DFT results

Calculations on a substitutional Pb impurity at the Zr site in HfZr2N3 in #164 (1 of 8 replaced) with r2SCAN yield a ΔE_sub of 6.86 eV.